{"compound": "TaPd2", "space_group": "Immm", "system": "(100)-plane biaxial strain: -1.5%", "method": "hybrid DFT (HSE06)", "near-Fermi-level density of states (DOS, window half-width ≈ 0.2 eV) [states/eV per atom]": 0.439, "⟨vF⟩ [10⁵ m/s]": 5.626, "strain energy [meV per atom]": 4.117, "average in-plane normal stress (+ tensile, − compressive) [GPa]": -2.803}